{"compound": "Sc₄Pd₂ZnAl", "space_group": "R3̄m", "method": "r2SCAN", "field gradient Vzz (Pd) [×10²¹ V/m²]": 0.20, "field gradient's asymmetry (Pd)": 0.00, "quadrupole coupling size (Pd) [MHz]": 3.14, "highest NQR line (Pd) [MHz]": 0.943, "field gradient Vzz (Zn) [×10²¹ V/m²]": 0.97, "field gradient's asymmetry (Zn)": 0.00}
{"compound": "La₂RhIn", "space_group": "Cmcm", "method": "r2SCAN", "field gradient Vzz (In) [×10²¹ V/m²]": -15.6, "field gradient's asymmetry (In)": 0.19, "quadrupole coupling size (In) [MHz]": 291, "highest NQR line (In) [MHz]": 48.4}